Simulation summary

HSE run on ZnCoF6 [R-3] finished: average volume per atom = 13.2 Å^3/atom
r²SCAN+rVV10 run on TaReSi [Pnma] finished: average volume per atom = 15.0 Å^3/atom
r²SCAN+rVV10 run on Cu2SnTe3 [Cc] finished: average volume per atom = 28.2 Å^3/atom
r²SCAN+rVV10 run on Mg23Zn8ReTe32 [P-42m] finished: average volume per atom = 32.0 Å^3/atom